Simulation summary

Calculations on Na₆SbBi [P6̄m2, No. 187] with LDA yield a second-order elastic constant C44 of 8.55 GPa, a Poisson's ratio (Voigt–Reuss–Hill average) of 0.241, a longitudinal sound velocity vl (polycrystalline) of 3.235 km s⁻¹, a polycrystalline transverse sound velocity of 1.890 km s⁻¹ and an elastic Debye temperature θD of 204.7 K.